compound, symmetry, case, method, remark, result
PbGe3, C2/m, same cell size and shape as SnGe3, LDA, -, N(E) within ~0.2 eV of EF 0.118 states/eV per atom
Ti2NbN2, R3m, -, PBE, -, N(E) within ~0.2 eV of EF 0.417 states/eV per atom
Ge2Ga2S5, P-3m1, -, rVV10, -, N(E) within ~0.2 eV of EF 0.080 states/eV per atom
Co3Ni3Cd2C2, P4mm, "biaxial ε∥ = +1.5%, (110) plane", PBEsol, -, N(E) within ~0.2 eV of EF 0.823 states/eV per atom; spin polarisation of the electronic states near the Fermi level 9.53 %; largest atomic spin magnetic moment 0.408 Bohr magnetons
CdHgSbCl, P3m1, at 0.5 gigapascals, r²SCAN+rVV10, -, N(E) within ~0.2 eV of EF 0.206 states/eV per atom
TaNbP2, Pmm2, -, optB86b-vdW, -, N(E) within ~0.2 eV of EF 0.181 states/eV per atom; average Fermi velocity 3.419 10⁵ m/s
Heusler TiFe2Sn, -, "biaxial ε∥ = -1%, (001) plane", PBEsol, doubtful, N(E) within ~0.2 eV of EF 0.141 states/eV per atom
Sr2HfLaO6, Fm-3m, -, r²SCAN+rVV10, -, N(E) within ~0.2 eV of EF 0.711 states/eV per atom
VMnAs, P4/nmm, "biaxial ε∥ = +0.75%, (100) plane", PBE, "doubtful: the cells may differ in a second way, such as a distortion that only some of them made, so their differences needn't come from the stated change", N(E) within ~0.2 eV of EF 1.085 states/eV per atom; spin polarisation of the electronic states near the Fermi level -2.27 %; largest atomic spin magnetic moment 2.524 Bohr magnetons
TiNbCN, P4/mmm, -, WC, -, N(E) within ~0.2 eV of EF 0.388 states/eV per atom; average Fermi velocity 7.089 10⁵ m/s
CoNi3Al4, Im-3m, "+1% biaxial strain in (001), no Poisson relaxation", PBEsol, -, N(E) within ~0.2 eV of EF 0.564 states/eV per atom; spin polarisation of the electronic states near the Fermi level -19.10 %; largest atomic spin magnetic moment 0.627 Bohr magnetons; E_strained − E_unstrained 2.569 meV atom⁻¹; average in-plane stress (tensile positive) 3.534 GPa
TiTaRe2, Pmmm, -, PBEsol, -, N(E) within ~0.2 eV of EF 0.493 states/eV per atom; average Fermi velocity 6.138 10⁵ m/s
Zr2MoRu3Si3, Amm2, +2% uniaxial strain along [100], PBEsol, -, N(E) within ~0.2 eV of EF 0.582 states/eV per atom; E_strained − E_unstrained 2.534 meV atom⁻¹; stress along the uniaxial loading direction (positive for tension) 2.659 GPa
AuGaTe2, C2/m, -, PBE, -, N(E) within ~0.2 eV of EF 0.537 states/eV per atom; average Fermi velocity 8.120 10⁵ m/s
TaP, P-6m2, on the lattice of MoP, PBEsol, -, N(E) within ~0.2 eV of EF 0.152 states/eV per atom; average Fermi velocity 4.709 10⁵ m/s
SiGe, I-4m2, -, PBEsol, -, N(E) within ~0.2 eV of EF 0.364 states/eV per atom; average Fermi velocity 13.22 10⁵ m/s